* SrGa2Te2Se2 (Cccm, orthorhombic): r2SCAN+rVV10 size of the Ga NMR quadrupolar coupling CQ 8.03 MHz, highest zero-field quadrupole resonance frequency of the Ga nuclei 4.04 MHz, tellurium electric field gradient (Vzz) -34.7 ×10²¹ V/m², Te quadrupolar asymmetry parameter ηQ 0.61, selenium electric field gradient (Vzz) -21.5 ×10²¹ V/m², Se quadrupolar asymmetry parameter ηQ 0.38
* CrRuO4 (Cmmm): r2SCAN+U size of the Ru NMR quadrupolar coupling CQ 55.0 MHz, highest zero-field quadrupole resonance frequency of the Ru nuclei 15.6 MHz
* Ba2Pt4ZnGa3 (P-4m2): r2SCAN size of the Zn NMR quadrupolar coupling CQ 9.05 MHz, highest zero-field quadrupole resonance frequency of the Zn nuclei 2.72 MHz
* La3Ru2Cu2Ge4 (Immm): r2SCAN size of the Cu NMR quadrupolar coupling CQ 33.0 MHz, highest zero-field quadrupole resonance frequency of the Cu nuclei 16.8 MHz
* Cu2NiGeTe4 (I-42m): r2SCAN+rVV10 size of the Ni NMR quadrupolar coupling CQ 1.89 MHz, highest zero-field quadrupole resonance frequency of the Ni nuclei 0.943 MHz, germanium electric field gradient (Vzz) 0.24 ×10²¹ V/m², Ge quadrupolar asymmetry parameter ηQ 0.00, size of the Ge NMR quadrupolar coupling CQ 1.12 MHz, highest zero-field quadrupole resonance frequency of the Ge nuclei 0.187 MHz
* Rh3Sb2As2 (P21/c): r2SCAN size of the As NMR quadrupolar coupling CQ 123 MHz, highest zero-field quadrupole resonance frequency of the As nuclei 64.4 MHz
* SrMgBe2F8 (C2/m, monoclinic): r2SCAN size of the Mg NMR quadrupolar coupling CQ 8.24 MHz, highest zero-field quadrupole resonance frequency of the Mg nuclei 2.41 MHz, beryllium electric field gradient (Vzz) -0.176 ×10²¹ V/m², Be quadrupolar asymmetry parameter ηQ 0.03, size of the Be NMR quadrupolar coupling CQ 0.225 MHz, highest zero-field quadrupole resonance frequency of the Be nuclei 0.112 MHz
* V2Pd6Cu (Fmmm, orthorhombic): r2SCAN size of the Cu NMR quadrupolar coupling CQ 12.3 MHz, highest zero-field quadrupole resonance frequency of the Cu nuclei 6.20 MHz
* Sr2NiB10 (Pbam, orthorhombic): r2SCAN size of the Ni NMR quadrupolar coupling CQ 31.1 MHz, highest zero-field quadrupole resonance frequency of the Ni nuclei 15.8 MHz
* Li2CaSiO4 (I-42m, tetragonal): r2SCAN size of the Ca NMR quadrupolar coupling CQ 1.12 MHz, highest zero-field quadrupole resonance frequency of the Ca nuclei 0.239 MHz, silicon electric field gradient (Vzz) 0.52 ×10²¹ V/m², Si quadrupolar asymmetry parameter ηQ 0.00, oxygen electric field gradient (Vzz) 3.58 ×10²¹ V/m², O quadrupolar asymmetry parameter ηQ 0.46
* HfMnGa (P6_3/mmc, hexagonal): r2SCAN size of the Mn NMR quadrupolar coupling CQ 55.9 MHz, highest zero-field quadrupole resonance frequency of the Mn nuclei 16.8 MHz, gallium electric field gradient (Vzz) 7.38 ×10²¹ V/m², Ga quadrupolar asymmetry parameter ηQ 0.11, size of the Ga NMR quadrupolar coupling CQ 30.5 MHz, highest zero-field quadrupole resonance frequency of the Ga nuclei 15.3 MHz
* Na3PtGa3O8 (R-3m): r2SCAN size of the Ga NMR quadrupolar coupling CQ 12.7 MHz, highest zero-field quadrupole resonance frequency of the Ga nuclei 6.44 MHz
* Ba2VF8 (C2/m, monoclinic): r2SCAN+U size of the V NMR quadrupolar coupling CQ 15.3 MHz, highest zero-field quadrupole resonance frequency of the V nuclei 3.24 MHz
* CsCoC4O4 (I-4, tetragonal): r2SCAN size of the Co NMR quadrupolar coupling CQ 0.480 MHz, highest zero-field quadrupole resonance frequency of the Co nuclei 0.103 MHz, carbon electric field gradient (Vzz) -6.46 ×10²¹ V/m², C quadrupolar asymmetry parameter ηQ 0.02, oxygen electric field gradient (Vzz) -0.197 ×10²¹ V/m², O quadrupolar asymmetry parameter ηQ 0.17
* CsAlBP2O8(OH) (P2_1/c, monoclinic): r2SCAN size of the Al NMR quadrupolar coupling CQ 2.34 MHz, highest zero-field quadrupole resonance frequency of the Al nuclei 0.649 MHz, hydrogen electric field gradient (Vzz) 4.40 ×10²¹ V/m², H quadrupolar asymmetry parameter ηQ 0.07, size of the H NMR quadrupolar coupling CQ 0.304 MHz, highest zero-field quadrupole resonance frequency of the H nuclei 0.233 MHz
* Pb2CdBr6 (P-3, trigonal): r2SCAN+rVV10 size of the Br NMR quadrupolar coupling CQ 56.3 MHz, highest zero-field quadrupole resonance frequency of the Br nuclei 29.9 MHz
* Rb2MnI2Cl4 (I4/mmm, tetragonal): r2SCAN+U+rVV10 size of the Mn NMR quadrupolar coupling CQ 25.3 MHz, highest zero-field quadrupole resonance frequency of the Mn nuclei 7.60 MHz, iodine electric field gradient (Vzz) 78.7 ×10²¹ V/m², I quadrupolar asymmetry parameter ηQ 0.00, size of the I NMR quadrupolar coupling CQ 1309 MHz, highest zero-field quadrupole resonance frequency of the I nuclei 393 MHz
* LiLa2IrO6 (P21/c): r2SCAN size of the La NMR quadrupolar coupling CQ 49.6 MHz, highest zero-field quadrupole resonance frequency of the La nuclei 10.4 MHz
* MgCuAu4Al2 (R-3m, rhombohedral): r2SCAN size of the Cu NMR quadrupolar coupling CQ 1.36 MHz, highest zero-field quadrupole resonance frequency of the Cu nuclei 0.682 MHz, aluminum electric field gradient (Vzz) 0.12 ×10²¹ V/m², Al quadrupolar asymmetry parameter ηQ 0.00, size of the Al NMR quadrupolar coupling CQ 0.412 MHz, highest zero-field quadrupole resonance frequency of the Al nuclei 0.124 MHz
* BaPdAgSn2 (I-4m2, tetragonal): r2SCAN size of the Pd NMR quadrupolar coupling CQ 34.5 MHz, highest zero-field quadrupole resonance frequency of the Pd nuclei 10.3 MHz, silver electric field gradient (Vzz) 1.88 ×10²¹ V/m², Ag quadrupolar asymmetry parameter ηQ 0.00, tin electric field gradient (Vzz) 10.6 ×10²¹ V/m², Sn quadrupolar asymmetry parameter ηQ 0.06
* CaNi2GeP (I4mm, tetragonal): r2SCAN size of the Ni NMR quadrupolar coupling CQ 4.32 MHz, highest zero-field quadrupole resonance frequency of the Ni nuclei 2.49 MHz, germanium electric field gradient (Vzz) 8.53 ×10²¹ V/m², Ge quadrupolar asymmetry parameter ηQ 0.00, size of the Ge NMR quadrupolar coupling CQ 40.4 MHz, highest zero-field quadrupole resonance frequency of the Ge nuclei 6.74 MHz
* BaTi2As2O (P4/mmm, tetragonal): r2SCAN size of the Ti NMR quadrupolar coupling CQ 40.3 MHz, highest zero-field quadrupole resonance frequency of the Ti nuclei 8.63 MHz, arsenic electric field gradient (Vzz) -2.35 ×10²¹ V/m², As quadrupolar asymmetry parameter ηQ 0.00, size of the As NMR quadrupolar coupling CQ 17.7 MHz, highest zero-field quadrupole resonance frequency of the As nuclei 8.85 MHz
* TaZn2In (P4/mmm, tetragonal): r2SCAN size of the Zn NMR quadrupolar coupling CQ 19.1 MHz, highest zero-field quadrupole resonance frequency of the Zn nuclei 5.70 MHz, indium electric field gradient (Vzz) 16.1 ×10²¹ V/m², In quadrupolar asymmetry parameter ηQ 0.00, size of the In NMR quadrupolar coupling CQ 301 MHz, highest zero-field quadrupole resonance frequency of the In nuclei 50.1 MHz
* ScPdAl3 (Pnma, orthorhombic): r2SCAN size of the Pd NMR quadrupolar coupling CQ 46.3 MHz, highest zero-field quadrupole resonance frequency of the Pd nuclei 13.9 MHz